NaCl-type VO by DFT (PBEsol) -> N(E_F) 1.078 states/eV per atom, avg. Fermi velocity v_F 4.748 10⁵ m/s
SrCaNb2O6 (space group P4/mmm) by LDA+U -> N(E_F) 0.243 states/eV per atom